Calculated properties

RPBE on rescaled r2SCAN geometries run on tetragonal Ti2N (space group P42/mnm), S_i migration, at the energy minimum S displaces one N atom and sits on its lattice site (remark: not checked against measurements; the lowest interstitial has a host atom off its site, which may take a high barrier to reach; in the undisturbed crystal it would dissolve less, bind to vacancies more strongly and perhaps move faster; reaching this path from the most stable site may cost more) finished: [001] migration barrier ΔE_mig without zero-point vibrational energy (ZPVE) = 0.65 eV, diffusion barrier along [001] with r2SCAN zero-point correction = 0.62 eV
r2SCAN+rVV10 on rescaled r2SCAN geometries run on tetragonal RuO2 (space group P42/mnm), F_i migration (remark: not checked against measurements; run without spin, though r2SCAN would give the crystal moments; an unconverged hop may be higher; a lower path may have been missed) finished: [001] migration barrier ΔE_mig without zero-point vibrational energy (ZPVE) = 0.16 eV, diffusion barrier along [001] with r2SCAN zero-point correction = 0.14 eV